Calculated properties

Task: estimate the PBEsol result for Ga$_7$N$_3$SbAs$_3$ (R3, #146).
Answer: energy of mixing from Ga7N3As4 and Ga7N3Sb4 in the R3 structure 14.59 meV/atom